DFT results

Compound, System, Functional, Remark, Result
(101) face of α-cristobalite (SiO2) bearing 4.9 OCH3 groups per square nanometer, "reaction aniline → C6H6N(CH3)* + H* (in which the surface's O-C bond parts, with what it took from the surface in brackets), cell footprint 1.63 nm², gas pressure set to 10 Pa", transition-state theory on optB88-vdW//r2SCAN+rVV10, "r2SCAN+rVV10 missed its lab check on sticking probabilities; a product has no bond to the surface, and might desorb; with estimated vibrations", "log10 of the net rate per site in s⁻¹, ignoring competing reactions (150 °C) -24.1; log10 of the net rate per site in s⁻¹, ignoring competing reactions (250 °C) -20.0; log10 of the net rate per site in s⁻¹, ignoring competing reactions (350 °C) -17.1; log10 of the net rate per site in s⁻¹, ignoring competing reactions (450 °C) -15.0"
pristine Ru(0001), "reaction Ru(chd)(CO)3 → Ru(chd)(CO)2* + CO* (Ru(chd)(CO)3 = tricarbonyl(1,3-cyclohexadiene)ruthenium) at a full inhibitor layer of aniline (bound by aniline → C6H6N* + ½ H2; 1.9 per nm²), less one molecule per cell,, cell footprint 1.57 nm², gas pressure set to 10 Pa", transition-state theory on r2SCAN+rVV10, not checked against measurements; with estimated vibrations, "log10 of the net rate per site in s⁻¹, ignoring competing reactions (150 °C) 4.2; log10 of the net rate per site in s⁻¹, ignoring competing reactions (250 °C) 4.0; log10 of the net rate per site in s⁻¹, ignoring competing reactions (350 °C) 3.8"
bare W(110), "reaction HfI4 → HfI3* + I* at a full inhibitor layer of butanethiol (bound by BuSH → C4H9* + S* + ½ H2; 2.7 per nm²), 1.48 nm² cell, gas at 10 Pa", transition-state theory on optB88-vdW//r2SCAN+rVV10, "not checked against measurements; from a constrained structure, not a true saddle; the inhibitors move aside, over an unknown barrier; the product can fall back, so it assumes a further step that takes 1 s; the top may be a constrained point on the way into the layer; with estimated vibrations", "log10 of the net rate per site in s⁻¹, ignoring competing reactions (150 °C) -0.7; log10 of the net rate per site in s⁻¹, ignoring competing reactions (250 °C) -2.4; log10 of the net rate per site in s⁻¹, ignoring competing reactions (350 °C) -4.3"
"amorphous Si3N4 with 4.3 NH2 and 4.3 NH per nm², carrying the product of N-H* + Ru(EtCp)2 → N-Ru(EtCp)* + EtCpH", "reaction Ru(EtCp)* + H2 → RuH* + EtCpH, cell footprint 1.16 nm², gas pressure set to 10 Pa", transition-state theory on ωB97M-V//r2SCAN+rVV10, "not checked against measurements; a structure isn't fully relaxed; its edge-sharing tetrahedra may be unusually reactive; one patch of a glass that a learned potential made; the precursor's own reaction is doubtful; the product can fall back, so it assumes a further step that takes 1 s; the slab has a lower form; with estimated vibrations", "log10 of the net rate per site in s⁻¹, ignoring competing reactions (150 °C) -22.3; log10 of the net rate per site in s⁻¹, ignoring competing reactions (250 °C) -20.2; log10 of the net rate per site in s⁻¹, ignoring competing reactions (350 °C) -17.3; log10 of the net rate per site in s⁻¹, ignoring competing reactions (450 °C) -13.9"
clean TiN(100) surface, "reaction Mo(PhEt)2 → C16H19Mo* + H* (by C-H scission, with the H going to the surface's N; Mo(PhEt)2 = bis(ethylbenzene)molybdenum), cell footprint 1.16 nm², gas pressure set to 10 Pa", transition-state theory on rev-vdW-DF2//r2SCAN+rVV10, "this method missed its lab check on sticking probabilities; a structure isn't fully relaxed; crowded by its periodic images; the product can fall back, so it assumes a further step that takes 1 s; with estimated vibrations", "log10 of the net rate per site in s⁻¹, ignoring competing reactions (150 °C) -12.9; log10 of the net rate per site in s⁻¹, ignoring competing reactions (250 °C) -13.2; log10 of the net rate per site in s⁻¹, ignoring competing reactions (350 °C) -13.4; log10 of the net rate per site in s⁻¹, ignoring competing reactions (450 °C) -13.5"
OH-terminated amorphous HfO2 (6.7 OH nm⁻²), "reaction O-H* + Hf(MeCp)2Me(OMe) → O-Hf(MeCp)2Me* + MeOH (Hf(MeCp)2Me(OMe) = methoxo(methyl)bis(methylcyclopentadienyl)hafnium), cell footprint 1.19 nm², gas pressure set to 10 Pa", transition-state theory on rev-vdW-DF2//r2SCAN+rVV10, this method missed its lab check on sticking probabilities; a lower path may exist; one patch of a glass that a learned potential made, "log10 of the net rate per site in s⁻¹, ignoring competing reactions (150 °C) 0.2; log10 of the net rate per site in s⁻¹, ignoring competing reactions (250 °C) -0.4; log10 of the net rate per site in s⁻¹, ignoring competing reactions (350 °C) -0.9; log10 of the net rate per site in s⁻¹, ignoring competing reactions (450 °C) -1.3"
OH-terminated amorphous Al2O3 (7.2 OH nm⁻²), "reaction O-H* + WF6 → O-WF5* + HF at a full inhibitor layer of bis(dimethylamino)dimethylsilane (bound by SiMe2(NMe2)2 + H* → SiC4H12N* + C2H7N; 1.8 per nm²), cell footprint 1.11 nm², gas pressure set to 10 Pa", transition-state theory on rev-vdW-DF2//r2SCAN+rVV10, "not checked against measurements; from a constrained structure, not a true saddle; one patch of a glass that a learned potential made; the slab has a lower form; the top may be a constrained point on the way into the layer; with estimated vibrations", "log10 of the net rate per site in s⁻¹, ignoring competing reactions (250 °C) -3.7; log10 of the net rate per site in s⁻¹, ignoring competing reactions (400 °C) -2.8; log10 of the net rate per site in s⁻¹, ignoring competing reactions (550 °C) -2.2"
pristine Mo(110), "reaction Mo(cht)(CO)3 → Mo(cht)(CO)3* (between the inhibitors; Mo(cht)(CO)3 = tricarbonyl(cycloheptatriene)molybdenum) at a full inhibitor layer of (dimethylamino)trimethylsilane (bound by SiMe3(NMe2) → SiC5H14N* + ½ H2; 2.0 per nm²), cell footprint 1.54 nm², gas pressure set to 10 Pa", transition-state theory on rev-vdW-DF2//r2SCAN+rVV10, "not checked against measurements; from a constrained structure, not a true saddle; the inhibitors move aside, over an unknown barrier; the top may be a constrained point on the way into the layer; with estimated vibrations", "log10 of the net rate per site in s⁻¹, ignoring competing reactions (150 °C) -4.3; log10 of the net rate per site in s⁻¹, ignoring competing reactions (250 °C) -4.3; log10 of the net rate per site in s⁻¹, ignoring competing reactions (350 °C) -4.2"